First-principles data

Task: estimate the r²SCAN result for hexagonal Ba$_{2}$MgGa$_{3}$ [P6/mmm].
Answer: maximum atomic magnetic moment μ$_{max}$ 0.10 μB, magnetisation μ$_{0M}$ 0.04 T and spin polarization ratio at the Fermi energy (absolute value) 22 %

Q: What does r2SCAN+D4 give for triclinic GaTeCl [P1]?
A: The theoretical Kane energy E$_{P}$ of the lowest direct interband transition is 0.65 eV.

Task: estimate the r2SCAN+D4 result for trigonal Li$_{3}$BiSe$_{2}$Br$_{2}$ [P3m1].
Answer: cell volume per atom 25.5 Å^3/atom

Q: What does r²SCAN give for orthorhombic ordered Rb$_{0.5}$Li$_{0.5}$Br [Cmc2$_{1}$]?
A: The electronic part of the relative permittivity (ε$_{el}$) is 2.59, the wavenumber of the lowest optical phonon at the Γ point is 21 cm^-1, the highest Γ-point phonon frequency including LO–TO splitting is 358 cm^-1 and the mean wavenumber of the polar vibrational modes is 27 cm^-1.

Q: What does r2SCAN+rVV10 give for tetragonal Pb$_{2}$SnBr$_{6}$ [I4/mmm]?
A: The volumetric mass density is 5.80 g/cm^3, the energy above the convex hull of competing phases is 63 meV per atom and the cohesion energy is 2.98 eV atom⁻¹.

Q: What does a learned potential, on a structure that the potential relaxed and DFT didn't give for orthorhombic KBiO$_{3}$ [Cmcm]?
A: The equilibrium volume V$_{0}$ from ML force field relaxation only (no DFT relaxation) is 20.35 Å^3/atom, the MLIP formation energy (MLIP-relaxed structure, no DFT relaxation) is -0.687 eV atom⁻¹ and the ΔE$_{MLIP}$ vs. competing phases (MLIP-relaxed, not DFT-relaxed) is 575 meV per atom.

Task: estimate the the Bethe-Salpeter equation (on r2SCAN's bands) result for CsCuZrCl6 [R3m].
Answer: E$_{b}$^BSE (lowest singlet exciton) 1.053 eV, energy separation from S$_{1}$ to the first bright excitonic state 0.000 meV, total oscillator strength density of the lowest-lying bright exciton 0.64 per nm³ and E(S$_{1}$) − E(T$_{1}$) 52.9 meV

Task: estimate the r²SCAN result for tetragonal Zr$_{2}$MoPd [P4/mmm].
Answer: magnetic moment per atom 0.00 μB/atom

Task: estimate the r²SCAN result for monoclinic Cs$_{2}$Na$_{3}$TaO$_{5}$ [C2/c].
Answer: enthalpy of formation -2.15 eV atom⁻¹

Q: What does an independent-particle absorption spectrum (r2SCAN+rVV10, shifted to HSE06's gap) give for tetragonal CsSn$_{2}$Br$_{5}$ [I4/mcm]?
A: The refractive-index anisotropy at 589 nm is 0.134, the 589 nm refractive index is 2.30 and the theoretical absorption onset offset E$_{onset}$ − E$_{g}$ is 0.21 eV.

Task: estimate the r²SCAN result for orthorhombic BiCl$_{2}$F [Pnma].
Answer: electronic part of the relative permittivity (ε$_{el}$) 4.64

Q: What does r²SCAN give for Bi7Ta3O18 [C2/m]?
A: The volumetric mass density is 9.33 g/cm^3, the energy above the convex hull of competing phases is 4 meV per atom and the cohesion energy is 5.27 eV atom⁻¹.
Experimentally, Bi7Ta3O18 (phase not stated) has a density of 9.395 g/cm³ (from XRD lattice parameters).

Q: What does r2SCAN+rVV10 give for monoclinic Cs$_{2}$ZrSnTe$_{4}$ [C2/c]?
A: The enthalpy of formation is -0.98 eV atom⁻¹.

Q: What does HSE06+D3 give for trigonal MgGeSb$_{2}$I$_{4}$ [P3m1]?
A: The enthalpy of formation is -0.53 eV atom⁻¹.

Q: What does PBEsol with the coupling to phonons give for cubic MoTc$_{2}$Si [Fm$\bar{3}$m]?
A: The Sommerfeld coefficient is 7.43 mJ/(mol K²).

Task: estimate the r²SCAN result for rhombohedral YbZrO$_{3}$ [R3c].
Answer: cell volume per atom 13.3 Å^3/atom